DFT results

With r²SCAN+rVV10, we obtain for Ba8HgN4 [R-3m] a density of 5.12 g/cm³, an energy above competing phases of 45 meV/atom, a cohesive energy of 3.51 eV/atom and a states at Fermi level of 0.25 per eV per atom.
With r2SCAN, we obtain for Ba2Mn2Bi2O [P6_3/mmc] a magnetic moment of 0.00 μB per atom.
With BSE on r²SCAN, we obtain for Y4Ga2O9 [P2_1/c] a linear dichroism of the O K edge of 2.64 Mb and a depth of the O K edge's first peak under the conduction band by the Bethe-Salpeter equation of 1.3 eV.
With r2SCAN, we obtain for a Cu3Se2S(130) slab [Cmcm] a work function of 5.42 eV.
Calculations on the (2-1-11) surface of murchisite (Cr5S6) [P-31c] with r2SCAN yield a surface energy of 0.75 J/m².
With Boltzmann equation in the hybrid HSE06, we obtain for Mg3NiO4 [Pm-3m] a mean width of the phonons, as a share of their frequency, in HSE06 at 300 K of 0.9 %.
With r2SCAN, we obtain for Sc5SiS4 [I4/m] a formation energy of -1.88 eV per atom.
Calculations on PuNbO4 [C2/c] with r2SCAN yield a magnetic moment of 0.00 μB per atom.